DFT results

Crystal, Space group, Method, Result, experiment
Al2SiO5, P42/mnm, r²SCAN, bulk modulus B0 109 GPa, "Al2SiO5 (sillimanite, Pnma): bulk modulus = 175.1 GPa (single crystal, Voigt average of single-crystal stiffnesses, Brillouin scattering)"
Ba2Mn3CuAs3Te, P4/nmm, HSE06, calculated direct band gap 0.89 eV; calculated band-gap energy (incl. SOC) 0.88 eV, -
NaCaGd2Y3O5Br2Cl4, Cm, r²SCAN, spin-spiral energy gain over the lowest collinear state 0.0 meV per magnetic atom; deviation from collinearity of the nearest mutually rotated spins in the spin spiral 0.00 degrees; magnitude of the spin-spiral wave vector q 0 ° per nm, -
CaCo2N2, P-3m1, r²SCAN, atomic volume 11.2 Å³ per atom, -